Computed values

Crystal  Space group  Case  Theory  Onset of strong absorption (10 per μm) [eV]  Reflectance at 589 nm [%]  Refractive index at 589 nm  Extinction coefficient at 589 nm  Refractive index at 193 nm  Extinction coefficient at 193 nm  measured
O  No. 136  -  r2SCAN+D4  7.003  2.185  1.347  0.000  1.628  0.000  O2 (solid): refractive index 1.25 (4 K)
alpha-PbO2-type SnO2  No. 60  -  r2SCAN+rVV10  4.148  12.36  2.084  0.008  2.253  0.528  SnO2 (P42/mnm): refractive index 2.1
calcite-type GaBO3  No. 167  on the lattice of IrBO3  HSE06  7.259  7.794  1.775  0.000  2.044  0.071  -
ordered SnS0.5Te0.5  No. 38  -  B3PW91  1.406  58.18  5.656  3.129  1.103  2.236  -